r2SCAN predicts that Mg4CuAu5 [P4/mmm] has a mean interband ε2 from 800 to 2500 nm of 34.
r2SCAN predicts that ReSi2O3(PO4)3 [P-1] has a r2SCAN gap without the coupling of 2.62 eV.
r2SCAN+rVV10 shifted to the HSE06 gap gives CdGaBr5 [C2/c] a refractive index at long wavelengths of 1.93, an electronic permittivity of 3.71, a refractive index at 589 nm of 2.00, a birefringence at long wavelengths of 0.063, a birefringence at 589 nm of 0.069 and a Abbe number of 18.
r2SCAN predicts that Zr2Co2Ir2ZnIn [P-4m2] has an electrons per atom (filled shells, Zr 4d) of 3.2, a band centre from the Fermi level (filled shells, Zr 4d) of -2.67 eV, an electrons per atom (filled shells, Co 3d) of 7.9, a band centre from the Fermi level (filled shells, Co 3d) of -1.82 eV, an electrons per atom (filled shells, Ir 5d) of 8.1 and a band centre from the Fermi level (filled shells, Ir 5d) of -2.76 eV.
r2SCAN+rVV10 predicts that TlCuPaSe4 [P2_1/m] has a theoretical band gap with spin-orbit coupling of 0.00 eV.
r2SCAN+rVV10 gives C36H30Ge2O2 [P-1] a nearest neighbours (H–C) of 1.08 Å, a nearest neighbours (C–C) of 1.39 Å, a nearest neighbours (O–O) of 1.48 Å and a nearest neighbours (Ge–O) of 1.81 Å.
r2SCAN gives Ba2MnIr3O12 [R-3m] a states at the Fermi level per eV per atom of its element (Ba 5d) of 0.050, a states at the Fermi level per eV per atom of its element (Mn 3d) of 0.14, a states at the Fermi level per eV per atom of its element (Ir 5d) of 0.83 and a states at the Fermi level per eV per atom of its element (O 2p) of 0.19.
r2SCAN gives LaPt4B [P6/mmm] a bulk modulus of 192 GPa.
r2SCAN predicts that Hf6MnZn5 [Immm] has a mean Bader basin volume (Hf) of 16.0 Å³, a mean Bader basin volume (Mn) of 19.3 Å³ and a mean Bader basin volume (Zn) of 18.5 Å³.
r2SCAN gives Cr2FeIr3 [Cmmm] a mean Bader basin volume (Cr) of 9.3 Å³, a mean Bader basin volume (Fe) of 9.9 Å³ and a mean Bader basin volume (Ir) of 17.3 Å³.
r2SCAN predicts that NbMnAl2 [P4/mmm] has a nearest neighbours (Mn–Al) of 2.79 Å and a nearest neighbours (Nb–Al) of 2.79 Å.
r2SCAN+U predicts that Ti4O7 [P1] has a mean Bader charge (Ti) of 2.23 e and a mean Bader charge (O) of -1.28 e.
r2SCAN gives TlPaWO6 [Imma] a nearest neighbours (W–O) of 1.91 Å, a nearest neighbours (Pa–O) of 2.17 Å and a nearest neighbours (Tl–O) of 2.64 Å.
r2SCAN+rVV10 gives C18H16BrS8 [P-1] a unscreened plasma energy of free electrons of 0.79 eV, a least unscreened plasma energy over polarisations of 0.05 eV, a lowest plasmon of 0.57 eV, a width of clear window above plasmon of 1.99 eV, a sunlight absorbed by an opaque piece of 86 % and a daylight through a 10 nm film of 81 %.
r2SCAN predicts that La3CuGa10 [Pmmm] has a permittivity at 633 nm (ε1) of -0.16 and a permittivity at 633 nm (ε2) of 26.
r2SCAN predicts that La8RuRhPt2 [P2/m] has an electrons per atom (filled shells, Rh 4d) of 8.3, a band centre from the Fermi level (filled shells, Rh 4d) of -2.84 eV, an electrons per atom (filled shells, Pt 5d) of 8.8 and a band centre from the Fermi level (filled shells, Pt 5d) of -3.89 eV.
r2SCAN+rVV10 predicts that C6H8O4Zn [P-1] has an electrons per atom (filled shells, Zn 3d) of 9.9, a band centre from the valence band top (filled shells, Zn 3d) of -3.88 eV, an electrons per atom (filled shells, H 1s) of 0.7, a band centre from the valence band top (filled shells, H 1s) of -4.30 eV, an electrons per atom (filled shells, C 2p) of 2.7 and a band centre from the valence band top (filled shells, C 2p) of -4.15 eV.
r2SCAN gives La2Cu [I4/mmm] a resistivity times mean free path along worst axis of 25.6 ×10⁻¹⁶ Ω m² and a spin polarisation of current of -10 %.
r2SCAN predicts that CaScPd [P4/nmm] has a volume of 25 Å³/atom.
r2SCAN predicts that Ti3V2As3 [P63/mcm] has a site moments (Ti) of 0.22 μB and a site moments (V) of -0.18 μB.
r2SCAN+rVV10 gives Li2In2Te3S [C2] an energy of formation of -0.8 eV/atom.
r2SCAN gives the 99Ru nuclear gamma resonance (NGR) spectrum of Ta2RuAu [I4/mmm] an isomer shift against Ru metal (Ru) of -0.15 mm/s, a quadrupole coupling (Ru) of -0.39 mm/s, a field gradient Vzz (Ru) of -5.02 ×10²¹ V/m² and a field gradient's asymmetry (Ru) of 0.00.
r2SCAN predicts that Ca6Rh2Au [Immm] has a net moment of 0.0 μB/atom.
r2SCAN predicts that ScHf2TiN4 [P2/m] has a mean Bader charge (Sc) of 1.77 e, a mean Bader charge (Hf) of 2.14 e, a mean Bader charge (Ti) of 1.74 e and a mean Bader charge (N) of -1.95 e.
r2SCAN gives Y3Zr3NbN8 [R-3m] a permittivity at 633 nm (ε1) of 2.9 and a permittivity at 633 nm (ε2) of 0.89.
r2SCAN+rVV10 shifted to the HSE06 gap gives Rb3Dy3TeS8 [R-3m] (remark: 4f levels left out) a theoretical onset above band gap of 0.17 eV, an onset of direct absorption at 10 per μm of 2.70 eV, a direct absorption at 589 nm of 0.00 per μm and an efficiency of an ideal solar cell 0.5 μm thick by direct absorption of 9.1 %.
r2SCAN gives TiCu2Al3 [Cmmm] a wavelength (dip in reflectance) of 570 nm and a reflectance (dip in reflectance) of 48 %.
r2SCAN predicts that Zr2FeCo2 [Immm] has a volume of 16 Å³/atom.
r2SCAN gives Hf2ZrNi4Ge2Si2 [Immm] a shear modulus of 113 GPa, a Young's modulus of 280 GPa, a Poisson ratio of 0.24, a density of 9.33 g/cm³, a hydrostatic bulk modulus of 178 GPa and a universal anisotropy index of 0.08.
HSE06 predicts that MgBe2H6 [Ibam] has a theoretical least direct gap of 6.28 eV and a theoretical band gap with spin-orbit coupling of 6.28 eV.
r2SCAN gives Hf3CuZn8 [R3m] a nearest neighbours (Zn–Zn) of 2.53 Å, a nearest neighbours (Hf–Zn) of 2.93 Å and a nearest neighbours (Cu–Zn) of 2.94 Å.
r2SCAN gives Y3ScP4 [P2/c] a bulk modulus of 92 GPa.